{"formula": "Au2 Ca6 Rh1", "sg": "P6̄2m", "xc": "DFT-r2SCAN", "resistivity times mean free path along worst axis [×10⁻¹⁶ Ω m²]": 41.7}
{"formula": "Fe4 Pt1 Ti5", "sg": "P4/mmm", "xc": "DFT-r2SCAN", "resistivity times mean free path along worst axis [×10⁻¹⁶ Ω m²]": 16.8, "spin polarisation of current [%]": 61}